{"formula": "(10-10) surface of LaCl3", "case": "reaction La* + 3 Cl* + SMe2(g) → La vacancy + LaCl3(SMe2)(g) at a top La atom (originally bonded to 8 Cl), 1.96 nm² supercell", "xc": "RPBE//r²SCAN+rVV10", "remark": "not checked against measurements", "overall reaction energy, normalised to the number of atoms removed [eV]": 1.52}
{"formula": "α-PdCl2 (110)", "case": "reaction Pd* + 2 Cl* + CF3COOH(g) → Pd vacancy + PdCl(CF3COO)(g) + HCl(g) at a top Pd atom (originally bonded to 4 Cl), 1.55 nm² supercell", "xc": "rev-vdW-DF2//r²SCAN+rVV10", "remark": "r2SCAN+rVV10 missed its lab check on which materials etch", "overall reaction energy, normalised to the number of atoms removed [eV]": 4.76}
{"formula": "beta-ZrF4 (-111)", "case": "reaction Zr* + 4 F* + 3 Zn(C2H5)2(g) → Zr vacancy + ZrF(C2H5)3(g) + 3 ZnF(C2H5)(g) at a top Zr atom (originally bonded to 6 F), 1.80 nm² supercell", "xc": "ωB97M-V//r²SCAN+rVV10", "remark": "r2SCAN+rVV10 missed its lab check on which materials etch", "overall reaction energy, normalised to the number of atoms removed [eV]": 6.48}
{"formula": "ScF3(100) (5-fold-coordinated site)", "case": "reaction Sc* + 3 F* + 3 HNMe2(g) → Sc vacancy + Sc(NMe2)3(g) + 3 HF(g) at a top Sc atom (originally bonded to 5 F), 1.62 nm² supercell", "xc": "ωB97M-V//r²SCAN+rVV10", "remark": "r2SCAN+rVV10 missed its lab check on which materials etch; includes a rearrangement of the surface; the vacancy's form may be peculiar to r2SCAN+rVV10", "overall reaction energy, normalised to the number of atoms removed [eV]": 9.58}